formula  symmetry  functional  remark  formation energy from the elements [eV/atom]
FeNi5Zn2C2  I4/mmm  DFT-HSE06  -  0.1
Au2NiIn  I-4m2  DFT-r2SCAN  -  -0.1
InSi2Ti3  No. 123  DFT-r2SCAN  -  -0.4
ordered LiIn0.75Ga0.25  No. 123  optB86b-vdW  doubtful: it includes the strain energy of another functional's geometry  -0.3
AlCuPt2  No. 139  DFT-r2SCAN  -  -0.8
As2In7P2Sb3  No. 119  DFT-PBEsol  -  -0.1
Fr2CuAgS3O  Cm  DFT-HSE06  -  -0.5
Lu4O4S3  No. 38  r2SCAN+D3(BJ)  -  -3.2
ZrSiC2  P63mc  PET-OMat-S (machine-learned potential)  -  0.0
I6K3Y  No. 148  LAK  -  -1.8
Ca2Ga2SrZn2  No. 166  DFT-PBEsol  -  -0.4
AlIn2  No. 140  rev-vdW-DF2  -  0.1
Nb3Zn  No. 223  WC  -  0.0
Ag2SiTe3  No. 15  DFT-HSE06  -  0.0
Ti5WAu2  P-4m2  mBEEF  -  -0.4
TaNbSi2P2  P4mm  BEEF-vdW  -  -0.6
Pb3Se2Te  P-3m1  DFT-PBEsol  -  -0.5
Ag3Pt  No. 221  DFT-r2SCAN  -  0.0
ordered RbVBr0.5Cl2.5  No. 38  DFT-r2SCAN  not the ground state; doubtful: the run may have ended in a false, metastable or unconverged electronic or spin state  -1.9
ordered Hf1.5Zr0.5ZnN  No. 8  PET-OMat-S (machine-learned potential)  -  -1.0
GeMoSi3V  No. 8  DFT (LDA)  doubtful: it includes the strain energy of another functional's geometry  -0.4
CuInO3Sr2Te  No. 129  DFT-r2SCAN  -  -2.0
CsSrP  P4/nmm  DFT-r2SCAN  -  -0.9
La2Co2RhNi  C2/m  DFT-PBEsol  -  -0.3